Within HSE06@PBE, neutral O in an interstitial position (O$_\text{i}$) in CaCsH$_3$ (R$\bar{3}$m) ((111) biaxial strain ε = -1% (indexed on the ordered crystal's axes), 45 atoms per cell) is found to have a computed largest eigenvalue gap in the neighborhood of the Fermi level of 4.161 eV and a computed ε(lowest unoccupied) − ε(highest occupied) of 4.161 eV. Within HSE06, a neutral P vacancy (V$_\text{P}$) in Al$_2$PAs (R3m) (supercell of 52 atoms) is found to have a computed largest eigenvalue gap in the neighborhood of the Fermi level of 1.071 eV, a computed ε(lowest unoccupied) − ε(highest occupied) of 0.231 eV, a total spin moment per cell of 1 μB and a highest spin moment of any atom of 0.050 μB. Br replacing Cl (Br$_\text{Cl}$) in alpha-CsCl (substituted fraction x = 1/16) was studied in PBE, where its computed largest eigenvalue gap in the neighborhood of the Fermi level equals 4.890 eV and its computed ε(lowest unoccupied) − ε(highest occupied) equals 4.890 eV. As measured, undoped CsCl (Pm-3m) has a band gap of 8.2 eV. InAl$_3$N$_4$ (Pm$\bar{3}$m) was studied in revPBE+D3(BJ), where its computed largest eigenvalue gap in the neighborhood of the Fermi level equals 2.164 eV and its computed ε(lowest unoccupied) − ε(highest occupied) equals 2.164 eV. Within LDA, the neutral Cd self-interstitial (Cd$_\text{i}$) in ZnCd$_3$S$_4$ (P$\bar{4}$3m) (supercell of 32 atoms) is found to have a computed largest eigenvalue gap in the neighborhood of the Fermi level of 0.891 eV and a computed ε(lowest unoccupied) − ε(highest occupied) of 0.891 eV. Ba replacing Sr (Ba$_\text{Sr}$) in SnZrSr$_2$O$_6$ (I4/m) (substituted fraction x = 1/6) was studied in PBE, where its computed largest eigenvalue gap in the neighborhood of the Fermi level equals 3.964 eV and its computed ε(lowest unoccupied) − ε(highest occupied) equals 3.964 eV. Within HSE06@PBE, a sheet of BiSbTe3 is found to have a computed largest eigenvalue gap in the neighborhood of the Fermi level of 1.232 eV and a computed ε(lowest unoccupied) − ε(highest occupied) of 1.232 eV. A neutral In-on-Sc antisite (site 3 of 3) in Sc2InN3 (P-3m1) (48-atom cell) was studied in HSE03, where its computed largest eigenvalue gap in the neighborhood of the Fermi level equals 1.612 eV and its computed ε(lowest unoccupied) − ε(highest occupied) equals 1.612 eV.